DFT results

Formula; Space group; Theory; Result
tetragonal AgAu2Bi; No. 123; r2SCAN; "average partial charge on silver by Bader partitioning 0.15 e; average partial charge on gold by Bader partitioning -0.36 e; average partial charge on bismuth by Bader partitioning 0.57 e"
tetragonal LiBiCu2O4; No. 129; r2SCAN+U; "Bi 6s PDOS per atom integrated over occupied states 1.6; occupied Bi 6s band centre relative to the VBM -8.90 eV; Bi 6p PDOS per atom integrated over occupied states 1.6; occupied Bi 6p band centre relative to the VBM -3.57 eV; Cu 3d PDOS per atom integrated over occupied states 9.2; occupied Cu 3d band centre relative to the VBM -3.87 eV"
Ca2CeZrAs4; P2/m; r2SCAN; "average partial charge on calcium by Bader partitioning 1.43 e; average partial charge on cerium by Bader partitioning 1.64 e; average partial charge on zirconium by Bader partitioning 1.85 e; average partial charge on arsenic by Bader partitioning -1.59 e"
orthorhombic CsK2AlAs2; No. 72; r2SCAN+rVV10; "average partial charge on cesium by Bader partitioning 0.66 e; average partial charge on potassium by Bader partitioning 0.75 e; average partial charge on aluminum by Bader partitioning 1.89 e; average partial charge on arsenic by Bader partitioning -2.02 e"